First-principles data

Task: estimate the scalar-relativistic LDA result for a free pair of neutral boron and chromium atoms (head-on impact, CM-frame energies, lowest electronic state obtained) (remark: not checked against measurements).
Answer: turning-point distance for a collision energy of 1000 eV 0.3094 Å and turning-point distance for a collision energy of 3000 eV 0.1875 Å

Task: estimate the ωB97M-V without VV10//ωB97X-D3(BJ) result for gaseous W(CO)4(PF3) (name: tetracarbonyl(trifluorophosphine)tungsten) (remark: not checked against measurements).
Answer: static electronic polarizability (α_xx + α_yy + α_zz)/3 20.6 Å^3

Task: estimate the r2SCAN with HSE06 band edges result for the point defect Zr_{Ga} in CuAu-ordered GaAlAs₂ (ordered compound, μ_i set to the pure elements) (remark: not checked against measurements).
Answer: energy of defect formation with the Fermi level at the gap centre 0.43 eV and most stable charge state with the Fermi level at midgap 1 e

Task: estimate the transition-state theory on ωB97M-V//r2SCAN+rVV10 result for the reaction [C2F3O2]* + Mo(CO)6 → [C2F3O2]Mo(CO)5* + CO at a full inhibitor layer of CF3COOH (bound by CF3COOH + OH* → C2O2F3* + H2O; 3.6 per nm²) on amorphous Al2O3 with 7.2 OH per nm² (1.11 nm² cell, gas at 10 Pa) (remark: not checked against measurements; an unconfirmed saddle; one patch of a glass that a learned potential made; the slab has a lower form; with estimated vibrations).
Answer: Arrhenius activation energy E_a with the adsorbed state as initial state, T = 250 °C 1.45 eV, log10 of the forward rate constant from the adsorbed state (s⁻¹) at 250 °C -1.2, common logarithm of the rate coefficient for the reverse process (per second) at 250 °C 8.2 and log10 γ (γ = reaction probability per collision) at 250 °C -12.4

Q: What does ωB97M-V//ωB97X-D3(BJ) give for the gas-phase dissociation Hf(OMe)4(OH2)⁺ → Hf(OMe)3(OH2) + OCH3⁺ (rearranged) (remark: not checked against measurements)?
A: The dissociation energy (T = 0 K) is 3.91 eV.

Q: What does r2SCAN ΔSCF on r2SCAN+rVV10 geometries give for a C atom (bonded to 3 H and C; one of 3 alike) of gaseous (tert-butyl)arsine (AsH2(tBu)) (isolated-molecule calculation) (remark: its lab check passed, but lacked some of these elements)?
A: The C 1s core-electron binding energy (CEBE) relative to vacuum after calibration to a single measured line is 290.50 eV, the C 1s binding energy shift relative to C bonded to 4 H in gas-phase CH₄ is -0.34 eV, the C 1s CLS in the initial-state approximation, relative to C bonded to 4 H in an isolated CH₄ molecule is 0.45 eV and the C 1s core-level shift minus its initial-state part, relative to C bonded to 4 H in gas-phase CH₄ is -0.79 eV.

Q: What does LC-ωPBE-D3(BJ)/SMD//B3LYP-D4 give for the formation of SiH₃(NH₂) and SiF(NH₂)₂(SiH₃) from HF and Si(NH₂)₂(SiH₃)(NHSiH₃) in aqueous solution (purely implicit solvation in pure water, undissociated molecules at 1 M) (remark: checked against only a few measurements; the continuum hydrates HF too weakly)?
A: The Gibbs free energy change for the reaction at 25 °C is -77.0 kJ/mol.

Q: What does r2SCAN-D4/SMD//B3LYP-D4 give for H₂PO₄⁻-induced splitting of Ti(OH)₃-OTi(OH)₃ (TiO₂ model cluster) at its Ti–O bond under aqueous conditions (pathway with the entering group first bound to the metal, at 1 M etchant with 3 more explicit waters) (remark: this method missed its lab check; the change with temperature is unreliable; the metal has fewer neighbors than in many solids, so may react far more easily than its film; the metal may hold too few waters; ωB97M-V's barriers on metals are below measured ones; forms with a further bridge, which can be much lower, were left out)?
A: The common logarithm of the transition-state theory (TST) rate per bond per second in 1 molar etchant at 80 °C is 5.1 and the common logarithm of the transition-state theory (TST) rate per bond per second in 1 molar etchant at 160 °C is 6.4.

Q: What does HSE06-D3(BJ)//r2SCAN+rVV10 give for the reaction Hf(acnac)* + 3 F* → Hf vacancy + HfF3(acnac)(g) (acnac = 4-iminopent-2-en-2-olate) at a top Hf atom (originally bonded to already come out onto the surface, 6.3 Å from its site, and has 6 F) on fluorinated monoclinic HfO2(-111), with 18.3 F per nm² (in a rebuilt form of the surface, 1.31 nm² cell) (remark: not checked against measurements; the surface has many rebuilt forms, and lower ones may exist; the surface is metastable, as it has a lower form)?
A: The ΔE_des of the etch product is 3.19 eV.

Task: estimate the rev-vdW-DF2 result for CH₂CNC surface species on a RuAl(100) slab with aluminum termination.
Answer: shortest C-Al distance (adsorbate C, surface Al) 2.06 Å, length of the longest C-N bond within the adsorbed species 1.39 Å, C–C bond distance in the adsorbate 1.34 Å and C-H bond length of the adsorbed species 1.09 Å

Task: estimate the RPBE + harmonic transition-state theory on rescaled rev-vdW-DF2 geometries and vibrations result for inward diffusion of C at the Mo(110) surface (1.8 C atoms/nm², from its most stable site up to 2.15 Å deep to that 2.15 to 4.3 Å deep).
Answer: rate constant at 200 °C expressed as log₁₀(k/s⁻¹) -8.5, rate constant at 300 °C expressed as log₁₀(k/s⁻¹) -4.7 and rate constant at 400 °C expressed as log₁₀(k/s⁻¹) -2.1

Task: estimate the RPBE on rescaled r2SCAN geometries result for a free-standing 0.42 nm thick (111) film of RuSi (Pm-3m) (5 atomic layers, both faces Si-terminated) (remark: not checked against measurements).
Answer: formation energy per atom relative to the bulk compound at 0 K (chemical potential of excess atoms taken from silicon in the diamond structure) 0.495 eV atom⁻¹ and excess energy per unit nominal surface area at 0 K with diamond-structure silicon as the reference for surplus atoms 1.32 J/m²

Task: estimate the ωB97X-D3(BJ) result for gaseous YI3⁺ (doublet, cation of: yttrium triiodide).
Answer: zero-point energy 0.053 eV

Q: What does DFT (r2SCAN) give for a Zn atom (bonded to 5 O; 3.05 Å from the defect) at interstitial H (charge +1; as a hydroxyl; nearest metals Zn at 2.2 Å, Zn at 2.3 Å, In at 2.7 Å, In at 2.8 Å and Zn at 2.9 Å) in amorphous In-Zn oxide (In:Zn = 1:3) (remark: not checked against measurements; a learned potential made the glass; without the cell's charged background, about 0.2 eV higher per unit of positive charge; with the core hole its sign may differ)?
A: The Zn 1s binding energy shift in the initial-state approximation, relative to the Zn mean in the pristine film is 0.09 eV and the Zn 1s binding energy shift in the initial-state approximation, relative to the same atom without the defect is 0.08 eV.

Task: estimate the transition-state theory on HSE06-D3(BJ)//r2SCAN+rVV10 with a ωB97M-V cluster correction result for the reaction N-H* + SiH2(NEt2)2 → N-SiH(NEt2)2* + H2 (first ligand exchange) on (0001) surface of β-Si₃N₄ covered with NH₂ (6.0 nm⁻²) and NH (6.0 nm⁻²) (periodic cell with a 1.50 nm² cross section) (remark: r2SCAN+rVV10 missed its lab check on barriers).
Answer: log10 k for the surface reaction of the adsorbed reactant (k in s⁻¹, 100 °C) -6.8, log10 k for the surface reaction of the adsorbed reactant (k in s⁻¹, 200 °C) -2.8, log10 k for the surface reaction of the adsorbed reactant (k in s⁻¹, 300 °C) -0.2 and log10 k for the surface reaction of the adsorbed reactant (k in s⁻¹, 400 °C) 1.6

Task: estimate the DFT (PBEsol) result for wurtzite-type AlN with B substituting 16.7% of the cations in c-axis-oriented columns (no applied stress, Al₄₀B₈N₄₈ supercell, polarization reversed uniformly by way of the layered hexagonal phase).
Answer: ferroelectric polarization P_s along c, half of the total reversal 2P_s 139.7 μC/cm²